Compound; Symmetry; Method; Result
cubic SmRh3C; Pm-3m, no. 221; r²SCAN; "plasma energy in r2SCAN 2.46 eV; resistivity at 300 K of a square wire 8 nm wide in r2SCAN 130.3 μΩ cm; phonon-limited resistivity at 77 K by Ziman's formula 3.51 μΩ cm; Drude lifetime of the electrons at 300 K in r2SCAN 36.8 fs; rise of the phonon-limited resistivity with temperature at 300 K in r2SCAN 0.379 % per K; ratio of the highest to the lowest resistivity by direction in r2SCAN 1.00"
monoclinic ScHf5N5; C2/m, no. 12; r²SCAN; "plasma energy in r2SCAN 4.12 eV; resistivity at 300 K of a square wire 8 nm wide in r2SCAN 48.7 μΩ cm; phonon-limited resistivity at 77 K by Ziman's formula in r2SCAN 4.10 μΩ cm; Drude lifetime of the electrons at 300 K in r2SCAN 8.3 fs; rise of the phonon-limited resistivity with temperature at 300 K in r2SCAN 0.426 % per K; ratio of the highest to the lowest resistivity by direction 1.33"
cubic HfRh3; Pm-3m, no. 221; the bands' velocities (r²SCAN, with PBEsol's spin-orbit correction); plasma energy in r2SCAN 6.03 eV
monoclinic Zr5N2; C2/c, no. 15; r²SCAN; "plasma energy in r2SCAN 2.18 eV; resistivity at 300 K of a square wire 8 nm wide in r2SCAN 105.9 μΩ cm; phonon-limited resistivity at 77 K by Ziman's formula in r2SCAN 12.41 μΩ cm; Drude lifetime of the electrons at 300 K 10.6 fs; rise of the phonon-limited resistivity with temperature at 300 K in r2SCAN 0.389 % per K; ratio of the highest to the lowest resistivity by direction in r2SCAN 1.36"
Zr3TaC2N2; R-3m; r²SCAN; "plasma energy in r2SCAN 6.70 eV; resistivity at 300 K of a square wire 8 nm wide in r2SCAN 29.9 μΩ cm; phonon-limited resistivity at 77 K by Ziman's formula 1.86 μΩ cm; Drude lifetime of the electrons at 300 K in r2SCAN 5.8 fs; rise of the phonon-limited resistivity with temperature at 300 K in r2SCAN 0.434 % per K; ratio of the highest to the lowest resistivity by direction in r2SCAN 1.09"
tetragonal WMoSi4; P4/mmm, no. 123; the bands' velocities (r²SCAN, with PBEsol's spin-orbit correction); plasma energy in r2SCAN 2.37 eV
tetragonal YCu9Ga2; I4_1/amd, no. 141; r²SCAN; "plasma energy in r2SCAN 4.44 eV; resistivity at 300 K of a square wire 8 nm wide in r2SCAN 46.4 μΩ cm; phonon-limited resistivity at 77 K by Ziman's formula in r2SCAN 5.46 μΩ cm; Drude lifetime of the electrons at 300 K in r2SCAN 8.6 fs; rise of the phonon-limited resistivity with temperature at 300 K in r2SCAN 0.351 % per K; ratio of the highest to the lowest resistivity by direction in r2SCAN 1.01"
monoclinic Zr8C2N3; C2/m, no. 12; r²SCAN; "plasma energy in r2SCAN 2.80 eV; resistivity at 300 K of a square wire 8 nm wide in r2SCAN 75.4 μΩ cm; phonon-limited resistivity at 77 K by Ziman's formula in r2SCAN 7.07 μΩ cm; Drude lifetime of the electrons at 300 K in r2SCAN 9.6 fs; rise of the phonon-limited resistivity with temperature at 300 K 0.412 % per K; ratio of the highest to the lowest resistivity by direction in r2SCAN 1.32"